DFT results

At the LAK on r²SCAN geometries level, a Ga atom (bonded to 4 O; to 5 O without the defect; 2.36 Å from the defect) at an O vacancy (charge +2; the missing O was bonded to 2 In, 1 Ga and 1 Zn; nearest metals Zn at 2.2 Å, Ga at 2.4 Å, In at 2.4 Å, In at 2.6 Å and Zn at 3.5 Å) in amorphous oxide with a metal composition of In:Ga:Zn = 2:1:1 (remark: such values missed their lab check; a learned potential made the glass) shows a ⁷¹Ga NMR quadrupolar coupling parameter C_Q of 18.9 MHz.

At the r2SCAN meta-GGA level, an In atom (bonded to 4 O and 1 H; to 4 O without the defect; 1.97 Å from the defect) at an O vacancy holding two H (charge 0; as two H on metals; the missing O was bonded to 2 In and 2 Ga; nearest metals Ga at 1.8 Å, In at 2.1 Å, Ga at 2.4 Å, In at 2.5 Å and In at 3.6 Å) in amorphous InGaZnO4 (cooled at 270 K/ps) (remark: not checked against measurements; a learned potential made the glass; with the core hole its sign may differ) shows an In 1s binding energy shift without final-state effects, relative to the In average in the defect-free film of -0.14 eV and a ΔEB(In 1s, initial state) with respect to the same site in the defect-free cell of -0.20 eV.

According to HSE06 (partly with r²SCAN force constants) + T-matrix and Boltzmann transport, a substitutional iron impurity at the boron site (Fe_{B}) in cubic boron monoarsenide (F4̄3m, no. 216) (neutral charge state, 1 unpaired electron, defect concentration 1 × 10²⁰ cm⁻³) (remark: the same calculation in r2SCAN missed its lab check; leaves out scattering by the defect's spin or reorientation; rough, as its spin state depends on the k-points) has a relative decrease in lattice thermal conductivity κL at 300 K of 96 % and a 1/κ_defective − 1/κ_pristine at 300 K of 13 m K/kW.

At the r2SCAN meta-GGA level, an O atom (neighbours In at 2.10 Å (which has 4 O), In at 2.15 Å (6 O), In at 2.26 Å (6 O), In at 2.39 Å (4 O); 2.53 Å from the defect) at interstitial H (charge -1; as H on metal; nearest metals In at 1.8 Å, In at 2.7 Å, In at 2.7 Å, In at 3.1 Å and In at 3.1 Å) in amorphous oxide with a metal composition of In:Ga:Zn = 10:1:1 (remark: such values missed their lab check; a learned potential made the glass; usually not the lowest form at this charge) shows a ¹⁷O quadrupolar coupling constant C_Q of 2.17 MHz and an asymmetry parameter of the nuclear quadrupole interaction of 0.40.